First-principles data

DFT-r2SCAN predicts that La$_2$GdAcO$_6$ (Pm) (species: H2O) has an energy given off on taking up H2O of 1.47 eV per molecule and a mass that the first step takes up as H2O of 1.2 %.
DFT-r2SCAN predicts that Mg$_2$ZnCl$_6$ (I$\bar{4}$2d) (species: H2O) has an energy given off on taking up H2O of 0.92 eV per molecule and a mass that the first step takes up as H2O of 11.0 %.
DFT-r2SCAN predicts that ZrPd2Au (I4/mmm) (species: H2O) has an energy given off on taking up H2O of 2.07 eV per molecule and a mass that the first step takes up as H2O of 1.2 %.